DFT results

[RPBE on r²SCAN geometries] Si(111), with one H on each top Si atom, one impact of a neutral 25 eV Ar atom, incident along the normal, on a line that passes 1.72 Å from H 1.5 Å above the top and 1.72 Å from Si at the top, slab at 0 K (remark: not checked against measurements; a longer run might end differently; one trajectory, not a mean): long-term energy change, relaxed Ar-bearing slab and sputtered species at rest, relative to the intact slab plus the free Ar projectile = 6.93 eV
[RPBE on r²SCAN geometries] fluorinated m-HfO₂(1̄11) (18.3 F/nm²), one impact of a neutral 25 eV Xe atom, 0° incidence (along the normal), aimed 0.1 Å from the top Hf atom, passing an F 1.8 Å above the top at 0.54 Å and an Hf at the top at 0.10 Å, slab temperature 0 K (remark: not checked against measurements; one trajectory, not a mean): reaction energy for initial slab + free projectile → relaxed slab + outgoing species at rest = 1.50 eV